[RPBE ΔSCF on r2SCAN+rVV10 geometries] adsorbate-free Ir (111) facet, surface Ir atom (bonded to 9 Ir, and to Ru of the adsorbate; level with the adsorbate-free surface's top heavy atom) beside intact adsorbed RuO4, 0.98 nm⁻² coverage (remark: its lab check passed, but had no case like this; at best metastable, as a reacted form is lower): Ir 4f7/2 core-electron binding energy (CEBE) from EF on a scale anchored to one measured line = 60.48 eV, XPS chemical shift of Ir 4f7/2 from the substrate component = -0.32 eV